Simulation summary

At the r²SCAN level, the zirconium copper silicide ZrCuSi (space group I4/mmm) shows a Zr 4d projected DOS at the Fermi level (states/eV per Zr atom) of 0.59, a Cu 3d projected DOS at the Fermi level (states/eV per Cu atom) of 0.10 and a Si 3p projected DOS at the Fermi level (states/eV per Si atom) of 0.13.